Formula & Symmetry & System & Functional & Result & measured \\
\hline
monoclinic lutetium hafnium oxide (Lu2Hf2O7) & C2/m, No. 12 & - & HSE & calculated band gap 5.8 eV & - \\
cubic magnesium mercury sulfide (Mg3HgS4) & P-43m, No. 215 & - & optB88-vdW & wavenumber of the lowest-lying optical phonon at the Brillouin zone centre (negative if imaginary) 53.47 cm⁻¹ & - \\
trigonal Hg3Zn3SeTe5 & P3m1, No. 156 & - & r²SCAN & ρ_calc 6.762 g/cc; mean nearest-neighbour distance 2.684 Å; unit cell dimension a 4.421 Å; length of lattice vector c 21.98 Å; average distance from the Hg site to its 4 nearest neighbors 2.802 Å & - \\
orthorhombic TaAsSe & Immm, No. 71 & - & HSE & formation enthalpy -0.6 eV per atom & - \\
C2Cl4N3P & Cmcm & +0.75% biaxial strain in the (010) plane & rVV10 & average volume per atom 19 Å³ per atom & - \\
monoclinic indium iron iodide (InFeI3) & C2/m, No. 12 & - & r²SCAN+rVV10 & ρ_calc 4.760 g/cc; mean nearest-neighbour distance 2.734 Å; unit cell dimension a 13.23 Å; unit-cell edge length b 9.464 Å; length of lattice vector c 6.159 Å; β (conventional cell) 94.13 degrees & - \\
tetragonal AuIn3P2Te2 & P-4m2, No. 115 & - & N12 & formation enthalpy -0.1 eV per atom & - \\
rhombohedral intermetallic MgHf2Pt4Zn & R-3m, No. 166 & - & GGA-PBEsol & average volume per atom 16 Å³ per atom & - \\
trigonal Ga3Se2S & P3m1, No. 156 & - & rev-vdW-DF2 & average volume per atom 24 Å³ per atom & - \\
triclinic C4H12I4N2 & P-1, No. 2 & - & LDA & hole eff. mass (directional harmonic avg.) 1.352 m_e & - \\
rhombohedral cesium osmium bromide (CsOsBr6) & R-3m, No. 166 & - & BLYP & average volume per atom 41 Å³ per atom & - \\
tetragonal lead cadmium sulfide (Pb2CdS3) & I4/mmm, No. 139 & +1% biaxial strain in the (110) plane & LDA & average volume per atom 23 Å³ per atom & - \\
γ-TeO2 & P212121 & +1% uniaxial strain along [001] & DSH+SOC & calculated band gap 5.1 eV & unstrained TeO2 (amorphous): optical gap = 3.79 eV (UV optical absorption) \\
cubic yttrium aluminum nitride (Y3AlN) & Pm-3m, No. 221 & - & N12 & average volume per atom 21 Å³ per atom & - \\
Zr6AlCrO2 & Amm2 & at 2 GPa & WC & DOS near EF (about ±0.2 eV) 0.727 states/eV per atom & - \\
tetragonal sodium niobium oxide (NaNbO3) & P4mm, No. 99 & +5.4% shear strain between [001] and [110] & TASK & me* 0.54 m_e & - \\